Mg atom at the [1-100]-axis symmetric tilt grain boundary on the (11-21) plane of hcp Ru, Ru-site substitution in the boundary plane, coverage one solute per 0.84 nm²
functional: r2SCAN meta-GGA
remark: this method missed its lab check
energy change on moving the solute from a substitutional site in bulk Ru to the segregation site: -0.49 eV